Computed values

Crystal	Symmetry	Functional	Result
mercury selenogallate (HgGa2Se4)	No. 121	r2SCAN+rVV10	ΔE vs. competing phases 14 meV atom⁻¹
Ni6HgIn5	No. 25	r2SCAN+rVV10	ΔE vs. competing phases 19 meV atom⁻¹; density of states at the Fermi level 0.39 per eV per atom